Simulation summary

Y2SnS (R3m) | DFT-r2SCAN | unscreened free-carrier plasma energy ħω_p: 4.04 eV | lowest of the three principal unscreened plasma energies: 3.06 eV | first (lowest) plasmon energy: 15.13 eV | localized surface plasmon resonance quality factor −ε1/ε2 at 633 nm: 0.08 | αs (opaque sample): 45 % | T_lum (film thickness 10 nm): 30 %
LaYMg₆ (R3̄m) | DFT-r2SCAN | unscreened free-carrier plasma energy ħω_p: 4.00 eV | first (lowest) plasmon energy: 11.13 eV | αs (opaque sample): 40 % | T_lum (film thickness 10 nm): 18 % | spectral extent of optical hyperbolicity: 0.00 eV | absorptive part ε2 of the interband dielectric function averaged from 800 to 2500 nm: 25
La₄PtGa₁₂ (Im3̄m) | DFT-r2SCAN | unscreened free-carrier plasma energy ħω_p: 3.65 eV | first (lowest) plasmon energy: 13.61 eV | localized surface plasmon resonance quality factor −ε1/ε2 at 633 nm: 0.27 | αs (opaque sample): 33 % | T_lum (film thickness 10 nm): 15 % | absorptive part ε2 of the interband dielectric function averaged from 800 to 2500 nm: 52
AgBi₄Te₇ (P3̄m1) | r²SCAN+rVV10 | unscreened free-carrier plasma energy ħω_p: 1.72 eV | lowest of the three principal unscreened plasma energies: 1.16 eV | first (lowest) plasmon energy: 16.34 eV | αs (opaque sample): 43 % | T_lum (film thickness 10 nm): 9 % | spectral extent of optical hyperbolicity: 0.00 eV
SrAg₃As₂ (C2/m) | DFT-r2SCAN | unscreened free-carrier plasma energy ħω_p: 2.36 eV | lowest of the three principal unscreened plasma energies: 1.51 eV | first (lowest) plasmon energy: 12.61 eV | αs (opaque sample): 59 % | T_lum (film thickness 10 nm): 32 % | spectral extent of optical hyperbolicity: 0.00 eV
Mg9ZnGa2 (P4/mmm) | DFT-r2SCAN | unscreened free-carrier plasma energy ħω_p: 7.25 eV | lowest of the three principal unscreened plasma energies: 6.95 eV | first (lowest) plasmon energy: 11.99 eV | localized surface plasmon resonance quality factor −ε1/ε2 at 633 nm: 1.9 | αs (opaque sample): 16 % | T_lum (film thickness 10 nm): 20 %
Sc₂AgZn₃ (Pmm2) | DFT-r2SCAN | unscreened free-carrier plasma energy ħω_p: 4.64 eV | lowest of the three principal unscreened plasma energies: 3.61 eV | first (lowest) plasmon energy: 12.37 eV | localized surface plasmon resonance quality factor −ε1/ε2 at 633 nm: 0.74 | αs (opaque sample): 37 % | T_lum (film thickness 10 nm): 40 %
MnNi₄Ga₃ (R3̄m) | DFT-r2SCAN | unscreened free-carrier plasma energy ħω_p: 5.36 eV | lowest of the three principal unscreened plasma energies: 4.17 eV | first (lowest) plasmon energy: 15.21 eV | localized surface plasmon resonance quality factor −ε1/ε2 at 633 nm: 0.07 | αs (opaque sample): 40 % | T_lum (film thickness 10 nm): 35 %
KRhHfS₃ (P2₁/m) | DFT-r2SCAN | unscreened free-carrier plasma energy ħω_p: 1.90 eV | lowest of the three principal unscreened plasma energies: 0.24 eV | first (lowest) plasmon energy: 1.76 eV | interband absorption onset energy: 0.44 eV | transparency window width above the plasmon energy: 0.00 eV | αs (opaque sample): 70 %
LaRhCuZn (R3m) | DFT-r2SCAN | unscreened free-carrier plasma energy ħω_p: 4.08 eV | lowest of the three principal unscreened plasma energies: 3.06 eV | first (lowest) plasmon energy: 8.70 eV | localized surface plasmon resonance quality factor −ε1/ε2 at 633 nm: 0.20 | αs (opaque sample): 39 % | T_lum (film thickness 10 nm): 26 %
Ni₆CuGa₅ (Cmmm) | DFT-r2SCAN | unscreened free-carrier plasma energy ħω_p: 6.24 eV | lowest of the three principal unscreened plasma energies: 5.91 eV | first (lowest) plasmon energy: 15.96 eV | localized surface plasmon resonance quality factor −ε1/ε2 at 633 nm: 0.25 | αs (opaque sample): 38 % | T_lum (film thickness 10 nm): 40 %
Pd₃Sn₂Ge (P2₁/m) | DFT-r2SCAN | unscreened free-carrier plasma energy ħω_p: 4.77 eV | lowest of the three principal unscreened plasma energies: 3.31 eV | first (lowest) plasmon energy: 15.38 eV | localized surface plasmon resonance quality factor −ε1/ε2 at 633 nm: 0.34 | αs (opaque sample): 34 % | T_lum (film thickness 10 nm): 20 %
GeSiTe₃ (P3̄1m) | r²SCAN+rVV10 | unscreened free-carrier plasma energy ħω_p: 2.71 eV | lowest of the three principal unscreened plasma energies: 2.28 eV | first (lowest) plasmon energy: 16.93 eV | αs (opaque sample): 61 % | T_lum (film thickness 10 nm): 38 % | spectral extent of optical hyperbolicity: 0.00 eV
ZrIrIn (P-62m) | DFT-r2SCAN | unscreened free-carrier plasma energy ħω_p: 1.88 eV | lowest of the three principal unscreened plasma energies: 1.79 eV | first (lowest) plasmon energy: 14.92 eV | αs (opaque sample): 49 % | T_lum (film thickness 10 nm): 17 % | spectral extent of optical hyperbolicity: 0.00 eV
PdAgZn₃ (P2₁/m) | DFT-r2SCAN | unscreened free-carrier plasma energy ħω_p: 7.55 eV | lowest of the three principal unscreened plasma energies: 5.70 eV | first (lowest) plasmon energy: 10.48 eV | localized surface plasmon resonance quality factor −ε1/ε2 at 633 nm: 1.4 | αs (opaque sample): 22 % | T_lum (film thickness 10 nm): 37 %
RuSbP (P2₁/c) | DFT-r2SCAN | unscreened free-carrier plasma energy ħω_p: 2.82 eV | lowest of the three principal unscreened plasma energies: 2.50 eV | first (lowest) plasmon energy: 20.08 eV | αs (opaque sample): 52 % | T_lum (film thickness 10 nm): 33 % | spectral extent of optical hyperbolicity: 0.00 eV
Ni9Sn2Te (P4/mmm) | DFT-r2SCAN | unscreened free-carrier plasma energy ħω_p: 2.76 eV | lowest of the three principal unscreened plasma energies: 1.88 eV | first (lowest) plasmon energy: 16.67 eV | localized surface plasmon resonance quality factor −ε1/ε2 at 633 nm: 0.57 | αs (opaque sample): 38 % | T_lum (film thickness 10 nm): 28 %
RhIr₅ (P4/mmm) | DFT-r2SCAN | unscreened free-carrier plasma energy ħω_p: 9.66 eV | lowest of the three principal unscreened plasma energies: 9.18 eV | localized surface plasmon resonance quality factor −ε1/ε2 at 633 nm: 0.64 | αs (opaque sample): 19 % | T_lum (film thickness 10 nm): 9 % | spectral extent of optical hyperbolicity: 0.00 eV
La₄PtAsS₂ (P2/m) | r²SCAN+rVV10 | unscreened free-carrier plasma energy ħω_p: 2.23 eV | lowest of the three principal unscreened plasma energies: 1.72 eV | first (lowest) plasmon energy: 11.63 eV | αs (opaque sample): 63 % | T_lum (film thickness 10 nm): 62 % | spectral extent of optical hyperbolicity: 0.00 eV
Rh₅IrAl₆ (Cmmm) | DFT-r2SCAN | unscreened free-carrier plasma energy ħω_p: 4.71 eV | first (lowest) plasmon energy: 20.05 eV | αs (opaque sample): 48 % | T_lum (film thickness 10 nm): 33 % | spectral extent of optical hyperbolicity: 0.00 eV | absorptive part ε2 of the interband dielectric function averaged from 800 to 2500 nm: 21
Ni₂GaAl₄ (R3̄m) | DFT-r2SCAN | unscreened free-carrier plasma energy ħω_p: 6.50 eV | lowest of the three principal unscreened plasma energies: 4.88 eV | first (lowest) plasmon energy: 16.10 eV | localized surface plasmon resonance quality factor −ε1/ε2 at 633 nm: 0.68 | αs (opaque sample): 33 % | T_lum (film thickness 10 nm): 39 %
Sc₃Pd₂PtIn₃ (P6̄2m) | DFT-r2SCAN | unscreened free-carrier plasma energy ħω_p: 3.52 eV | lowest of the three principal unscreened plasma energies: 2.89 eV | first (lowest) plasmon energy: 11.62 eV | localized surface plasmon resonance quality factor −ε1/ε2 at 633 nm: 0.18 | αs (opaque sample): 44 % | T_lum (film thickness 10 nm): 27 %
MgPd2Al (P4/mmm) | DFT-r2SCAN | unscreened free-carrier plasma energy ħω_p: 7.52 eV | lowest of the three principal unscreened plasma energies: 7.44 eV | first (lowest) plasmon energy: 16.03 eV | localized surface plasmon resonance quality factor −ε1/ε2 at 633 nm: 2.5 | αs (opaque sample): 24 % | T_lum (film thickness 10 nm): 59 %
SrGa₂Sn (Pnma) | DFT-r2SCAN | unscreened free-carrier plasma energy ħω_p: 2.75 eV | lowest of the three principal unscreened plasma energies: 1.68 eV | first (lowest) plasmon energy: 12.26 eV | localized surface plasmon resonance quality factor −ε1/ε2 at 633 nm: 0.14 | αs (opaque sample): 39 % | T_lum (film thickness 10 nm): 20 %
MgPtAgZn (F4̄3m) | DFT-r2SCAN | unscreened free-carrier plasma energy ħω_p: 8.09 eV | first (lowest) plasmon energy: 12.15 eV | localized surface plasmon resonance quality factor −ε1/ε2 at 633 nm: 4.2 | αs (opaque sample): 19 % | T_lum (film thickness 10 nm): 56 % | absorptive part ε2 of the interband dielectric function averaged from 800 to 2500 nm: 30
Zr2Se2S (C2/c) | DFT-r2SCAN | unscreened free-carrier plasma energy ħω_p: 3.24 eV | lowest of the three principal unscreened plasma energies: 2.39 eV | first (lowest) plasmon energy: 1.53 eV | transparency window width above the plasmon energy: 0.00 eV | αs (opaque sample): 56 % | T_lum (film thickness 10 nm): 54 %
quaternary Heusler VFeCoSi | DFT-r2SCAN | unscreened free-carrier plasma energy ħω_p: 1.73 eV | first (lowest) plasmon energy: 21.43 eV | interband absorption onset energy: 0.50 eV | αs (opaque sample): 44 % | T_lum (film thickness 10 nm): 8 % | absorptive part ε2 of the interband dielectric function averaged from 800 to 2500 nm: 20
Ca₄Ag₂ZnGa (R3̄m) | DFT-r2SCAN | unscreened free-carrier plasma energy ħω_p: 4.56 eV | lowest of the three principal unscreened plasma energies: 4.44 eV | first (lowest) plasmon energy: 7.28 eV | localized surface plasmon resonance quality factor −ε1/ε2 at 633 nm: 1.3 | αs (opaque sample): 30 % | T_lum (film thickness 10 nm): 56 %
Sr₂Pd₅Pt₅ (Pmmm) | DFT-r2SCAN | unscreened free-carrier plasma energy ħω_p: 4.46 eV | lowest of the three principal unscreened plasma energies: 3.79 eV | first (lowest) plasmon energy: 7.20 eV | localized surface plasmon resonance quality factor −ε1/ε2 at 633 nm: 0.47 | αs (opaque sample): 33 % | T_lum (film thickness 10 nm): 22 %
Sc2Ru3Ga (R-3m) | DFT-r2SCAN | unscreened free-carrier plasma energy ħω_p: 4.09 eV | lowest of the three principal unscreened plasma energies: 3.83 eV | first (lowest) plasmon energy: 9.83 eV | localized surface plasmon resonance quality factor −ε1/ε2 at 633 nm: 0.27 | αs (opaque sample): 36 % | T_lum (film thickness 10 nm): 20 %
Ni5Ga2Al (Cmmm) | DFT-r2SCAN | unscreened free-carrier plasma energy ħω_p: 4.19 eV | lowest of the three principal unscreened plasma energies: 3.40 eV | first (lowest) plasmon energy: 18.36 eV | localized surface plasmon resonance quality factor −ε1/ε2 at 633 nm: 0.59 | αs (opaque sample): 38 % | T_lum (film thickness 10 nm): 30 %
Ba₄SbAs₂ (I4̄2d) | r²SCAN+rVV10 | unscreened free-carrier plasma energy ħω_p: 1.44 eV | first (lowest) plasmon energy: 10.18 eV | αs (opaque sample): 71 % | T_lum (film thickness 10 nm): 47 % | spectral extent of optical hyperbolicity: 0.00 eV | absorptive part ε2 of the interband dielectric function averaged from 800 to 2500 nm: 6.1